First-principles data

At the AMSET (on r2SCAN's bands) level, tetragonal CsMg₄Sb₂P [P4/mmm] shows a mobility of electrons in the photodiode of 59.7 cm²/(V s) and a mobility of holes in the photodiode of 21.9 cm²/(V s).
According to AMSET (on HSE06's bands), monoclinic Ga₆Se₇ [P2₁/m] (wavelength: 570, thickness: 1500, diameter: 20, bias: 2, gap: HSE06, bands: hse06) has a mobility of electrons in the photodiode of 40.8 cm²/(V s) and a mobility of holes in the photodiode of 7.8 cm²/(V s).
According to AMSET (on HSE06's bands), orthorhombic Sr₂Si [Pnma] has a mobility of electrons in the photodiode of 134.5 cm²/(V s) and a mobility of holes in the photodiode of 39.8 cm²/(V s).
At the AMSET (on HSE06's bands) level, orthorhombic HgCd₂Te₂Se [Cmc2₁] shows a mobility of electrons in the photodiode of 678.4 cm²/(V s) and a mobility of holes in the photodiode of 27.3 cm²/(V s).
According to AMSET (on HSE06's bands), hexagonal Te₂Se [P6₃mc] has a mobility of electrons in the photodiode of 253.4 cm²/(V s) and a mobility of holes in the photodiode of 85.6 cm²/(V s).
According to AMSET (on r2SCAN's bands), rhombohedral Ra₂Mg(BO₃)₂ [R-3m] has a mobility of electrons in the photodiode of 36.9 cm²/(V s) and a mobility of holes in the photodiode of 1.5 cm²/(V s).
According to AMSET (on HSE06's bands), InSb3Se6 [R3m] has a mobility of electrons in the photodiode of 244.4 cm²/(V s) and a mobility of holes in the photodiode of 83.7 cm²/(V s).
According to AMSET (on r2SCAN's bands), chalcopyrite LiInTe₂ [I-42d] has a mobility of electrons in the photodiode of 117.9 cm²/(V s) and a mobility of holes in the photodiode of 31.7 cm²/(V s).
According to AMSET (on r2SCAN's bands), BiScO4 [P2/c] has a mobility of electrons in the photodiode of 119.1 cm²/(V s) and a mobility of holes in the photodiode of 6.8 cm²/(V s).
According to AMSET (on HSE06's bands), tetragonal BaGe₂P₂ [P4₂mc] has a mobility of electrons in the photodiode of 108.7 cm²/(V s) and a mobility of holes in the photodiode of 104.0 cm²/(V s).
According to AMSET (on r2SCAN's bands), triclinic Hg₃MoO₆ [P-1] (wavelength: 250, thickness: 2000, diameter: 50, bias: 3, gap: HSE06, bands: semilocal) has a mobility of electrons in the photodiode of 11.7 cm²/(V s) and a mobility of holes in the photodiode of 1.7 cm²/(V s).
According to AMSET (on r2SCAN's bands), monoclinic SnS₂ [P2₁/c] has a mobility of electrons in the photodiode of 40.5 cm²/(V s) and a mobility of holes in the photodiode of 1.1 cm²/(V s).
At the AMSET (on r2SCAN's bands) level, tetragonal ordered MgSn₀.₅Si₀.₅P₂ [I-4] shows a mobility of electrons in the photodiode of 177.1 cm²/(V s) and a mobility of holes in the photodiode of 71.3 cm²/(V s).
At the AMSET (on HSE06's bands) level, monoclinic InSb₃S₆ [P2₁/m] shows a mobility of electrons in the photodiode of 24.3 cm²/(V s) and a mobility of holes in the photodiode of 21.5 cm²/(V s).
At the AMSET (on r2SCAN's bands) level, rhombohedral La₃BiS₆ [R-3] shows a mobility of electrons in the photodiode of 8.0 cm²/(V s) and a mobility of holes in the photodiode of 6.5 cm²/(V s).
At the AMSET (on r2SCAN's bands) level, arsenopyrite (FeAsS) (wavelength: 850, thickness: 2000, diameter: 20, bias: 3, gap: HSE06, bands: semilocal) shows a mobility of electrons in the photodiode of 23.5 cm²/(V s) and a mobility of holes in the photodiode of 27.8 cm²/(V s).
At the AMSET (on r2SCAN's bands) level, TlTeI3 [P21/c] (wavelength: 355, thickness: 2000, diameter: 50, bias: 3, gap: HSE06, bands: semilocal) shows a mobility of electrons in the photodiode of 6.3 cm²/(V s) and a mobility of holes in the photodiode of 3.5 cm²/(V s).